Calculated properties

formula; space group; functional; result
tetragonal Hf₄Os₃Zn; P4/mmm; r²SCAN; "density 16.29 g/cm^3; atomization energy per atom 7.06 eV atom⁻¹; DOS at the Fermi level 0.159 per eV per atom"
Sb2Te3 on SiH; -; HSE06 with r2SCAN's spin-orbit shift; "calculated energy gap of the bottom layer 2.91 eV; calculated energy gap of the top layer 0.718 eV"